{"formula": "Ti5Si3", "sg": "P63/mcm", "case": "Sb migration by the interstitial mechanism", "xc": "r²SCAN", "magnetic moment of Sb (at the transition state) [μB]": 0, "relaxation volume (at the transition state) [Å³]": 27.6, "shortest Sb-Ti distance (at the transition state) [Å]": 2.44, "shortest Sb-Si distance (at the transition state) [Å]": 2.97}